Calculated properties

1. Al3B3As4Sb2 [P3m1]: SCAN (remark: doubtful: it includes the strain energy of another functional's geometry) formation energy 0.1 eV atom⁻¹